Computed values

Al(N(CH₃)₂)2Br(a) → Al(N(CH₃)₂)2(a) + Br(a) on Al-terminated D0_23-type ZrAl₃(110) was studied in rev-vdW-DF2 (remark: this method puts whole depositions too far uphill), where its reaction energy (each species adsorbed separately) equals 0.01 eV. Cleavage fracture on a (100) plane decorated with S_Cu substitutional defects in Cu [Fm3̄m] (3.92 S per nm² or 1 per 4 primitive cells of the plane, neutral cell, cut between atomic planes 1.79 Å apart) was studied in r²SCAN, where its rigid separation energy (at a rigid opening of 2.2 Å) equals 2.373 J/m² and its rigid separation energy (rigidly separated, far apart) equals 2.654 J/m². Within rev-vdW-DF2, the band of the rock of SiH3 bonded to O (mixed with the skeletal bend at SiH3 bonded to O; 2 modes per cell) at the reacting site before the step O-SiH3* + H2O → O-SiH2(OH)* + H2 (earlier: SiH3(NiPr2) binds at O-H and loses NiPr2 as HNiPr2) on amorphous InGaZnO₄ with 6.9 OH/nm² (1.2 nm² cell) (remark: such values missed their lab check in r2SCAN+rVV10; one small patch, and a learned potential made the glass) is found to have a harmonic wavenumber (intensity-weighted mean) of 703 cm-1. O-site F next to Hf-site Mg in hafnium oxide (HfO₂) [Pca2₁] (charge 0, spin 1/2, on the O site with 3 Hf at a mean 2.10 Å, about C1 symmetry, nucleus: Hf with 7 O at 2.02 to 2.27 Å, 2.27 Å from the atom with the most spin) was studied in r²SCAN on HSE06 geometries (remark: this charge is never the stable one; the electron may be partly the host's own), where its net spin on the atom (in its Voronoi cell) equals -0.011 electrons. Within HSE, Al-site Ta in w-AlN (charge -1, spin 3/2, about Cs symmetry, nucleus: Al with 4 N at 1.85 to 1.91 Å, 5.25 Å from the atom with the most spin) (remark: sensitive to the k-mesh; the sign means little, as η is near 1) is found to have a quadrupole coupling eQVzz/h of ²⁷Al of 2.75 MHz and a field-gradient asymmetry η of 0.97. Within PBEsol on HSE06 geometries, Si-site Pt in 4H-SiC (4H polytype, charge 0, spin 1, on the hexagonal site of Si, about Cs symmetry, nucleus: C with 4 Si at 1.88 to 1.89 Å, 4.76 Å from the atom with the most spin, mean of 4 alike) (remark: the ground state is unsure) is found to have an isotropic ¹³C hyperfine coupling a of 7.33 MHz, an axial ¹³C hyperfine coupling b (A∥ = a + 2b) of 1.21 MHz and a net spin on the atom (in its Voronoi cell) of 0.023 electrons. An O atom (bonded to 3 In and 1 Zn; 3.11 Å from the defect) at interstitial H (charge -1; as H on metal; nearest metals Zn at 1.6 Å, Zn at 2.4 Å, In at 2.7 Å, In at 3.3 Å and In at 3.4 Å) in indium zinc oxide (amorphous, 2 In per 1 Zn) was studied in r²SCAN (remark: such values missed their lab check; a learned potential made the glass; usually not the lowest form at this charge), where its quadrupole coupling C_Q of ¹⁷O equals 2.78 MHz and its field-gradient asymmetry η equals 0.21. Within HSE06-D3(BJ)//r²SCAN+rVV10, the etch step (*Si)(*SiH)2SiI + I(g) → (*SiH)2SiI2 + *Si• (I• breaking the Si-Si back bond) on Si(110) with one H bonded to every outermost Si atom (1.25 nm² cell) (remark: this method missed its lab check on barriers; semilocal DFT tends to lower or remove radicals' barriers) is found to have an activation barrier (from the adsorbed state) of 0.77 eV and a reverse barrier of 0.64 eV.